Calculated properties

PtPTe (Pbcn) | r2SCAN+rVV10 | m<sub>e</sub>*: 0.99 m_e
Fr<sub>2</sub>ZnGe (Cmcm) | r2SCAN | m<sub>e</sub>*: 0.16 m_e
LaBiOTe<sub>2</sub> (P4/nmm) | r2SCAN+rVV10 | m<sub>e</sub>*: 0.19 m_e
Am<sub>4</sub>OBr<sub>6</sub> (P6<sub>3</sub>mc) | r2SCAN+rVV10 | m<sub>e</sub>*: 0.28 m_e
RbBaAs3 (C2/m) | r2SCAN+rVV10 | m<sub>e</sub>*: 0.91 m_e
Sr<sub>3</sub>MgNb<sub>2</sub>O<sub>9</sub> (strontium magnesium niobate) (P-3m1) | r2SCAN | m<sub>e</sub>*: 0.88 m_e
Ba5Ga6F2 (P-3c1) | r2SCAN | m<sub>e</sub>*: 1.40 m_e
Cu<sub>2</sub>FeF<sub>6</sub> (P2<sub>1</sub>/c) | r2SCAN+U | m<sub>e</sub>*: 37.00 m_e
CaMgF4 (Cmc21) | r2SCAN | m<sub>e</sub>*: 0.66 m_e
CsVP<sub>2</sub>O<sub>7</sub> (P2<sub>1</sub>/c) | r2SCAN+U | m<sub>e</sub>*: 9.10 m_e
Rb<sub>2</sub>TeI<sub>2</sub>Br<sub>4</sub> (I4/mmm) | r2SCAN+rVV10 | m<sub>e</sub>*: 0.35 m_e
InRhBr<sub>6</sub> (C2) | r2SCAN+rVV10 | m<sub>e</sub>*: 2.10 m_e
KEuO<sub>2</sub> (P6<sub>3</sub>/mmc) | r2SCAN | m<sub>e</sub>*: 8.90 m_e
Sr<sub>2</sub>ZnBiSb (Cmc2<sub>1</sub>) | r2SCAN+rVV10 | m<sub>e</sub>*: 0.13 m_e
As<sub>2</sub>Te<sub>2</sub>S (R-3m) | r2SCAN+rVV10 | m<sub>e</sub>*: 0.14 m_e
C<sub>9</sub>H<sub>6</sub>O<sub>3</sub>W (P2<sub>1</sub>/m) | r2SCAN+rVV10 | m<sub>e</sub>*: 2.30 m_e
C<sub>22</sub>H<sub>17</sub>N (C2) | r2SCAN+rVV10 | m<sub>e</sub>*: 2.00 m_e
RbCeGaS4 (P21/m) | r2SCAN+rVV10 | m<sub>e</sub>*: 39.00 m_e
Rb5Se3 (I4/m) | r2SCAN+rVV10 | m<sub>e</sub>*: 0.57 m_e
Cs<sub>2</sub>TcOF<sub>5</sub> (I4mm) | r2SCAN | m<sub>e</sub>*: 8.40 m_e
Li<sub>2</sub>TaN<sub>2</sub>F (Pmmn) | r2SCAN | m<sub>e</sub>*: 0.69 m_e
C<sub>9</sub>H<sub>13</sub>Cl<sub>3</sub>N<sub>2</sub>O (P-1) | r2SCAN+rVV10 | m<sub>e</sub>*: 18.00 m_e
C24H14F12N4O8Rh2 (P-1) | r2SCAN+rVV10 | m<sub>e</sub>*: 1.60 m_e
Na<sub>5</sub>Er<sub>4</sub>Si<sub>4</sub>O<sub>16</sub>F (I-4) | r2SCAN | m<sub>e</sub>*: 0.51 m_e
Sb4O5Br2 (P21/c) | r2SCAN | m<sub>e</sub>*: 0.96 m_e
antiferroelectric sodium cyanide | r2SCAN | m<sub>e</sub>*: 2.00 m_e
Ba3CeRu2O9 (barium cerium ruthenium oxide) (#194) | r2SCAN | m<sub>e</sub>*: 7.80 m_e
CuSO<sub>4</sub> (copper sulfate) (Pban) | r2SCAN+rVV10 | m<sub>e</sub>*: 7.50 m_e
CoV<sub>2</sub>O<sub>6</sub> (cobalt metavanadate) (Amm2) | r2SCAN+U | m<sub>e</sub>*: 3.40 m_e
Ca<sub>2</sub>YNpO<sub>6</sub> (R3) | r2SCAN | m<sub>e</sub>*: 16.00 m_e
Ca<sub>5</sub>Bi<sub>3</sub>F (I4/mcm) | r2SCAN+rVV10 | m<sub>e</sub>*: 0.19 m_e
Na<sub>2</sub>HgCl<sub>4</sub> (sodium tetrachloromercurate) (Cmmm) | r2SCAN+rVV10 | m<sub>e</sub>*: 0.54 m_e